r2SCAN+rVV10 run on rutile polymorph of TiO2, film orientation: (100), biaxial strain: 0%, SG: P42/mnm (remark: not checked against measurements) finished: elastic strain energy relative to the stress-free state = 0.0 meV per formula unit, average in-plane stress (tensile positive) = 0.0 GPa